r2SCAN run on Ca2RuSbO7 (Imma), (110) surface finished: surface energy = 1.33 J/m²
PBEsol run on UTi(110) surface (No. 51) finished: surface energy = 2.31 J/m²
r2SCAN run on Ni9Ge(131) surface (No. 65) finished: surface energy = 2.12 J/m²
r²SCAN+rVV10 run on samarium tantalum oxynitride perovskite(120) surface finished: surface energy = 1.90 J/m²